* bare (0001) face of ruthenium, reaction HfCp(NMe2)3 → Hf(C5H5)(NMe2)2* + NMe2* (HfCp(NMe2)3 = (cyclopentadienyl)tris(dimethylamido)hafnium) at a full inhibitor layer of 1,3-dimethylimidazol-2-ylidene (bound by IMe → C5H7N2* + ½ H2; 3.8 per nm²), less one molecule per cell,, cell footprint 1.57 nm², gas pressure set to 10 Pa: transition-state theory on r2SCAN+rVV10 (remark: not checked against measurements; with estimated vibrations) log10(ν / s⁻¹) of the reaction out of the adsorbed state at 250 °C 8.4, log10 k_fwd (k_fwd in s⁻¹, adsorbed reactant) at 250 °C -17.8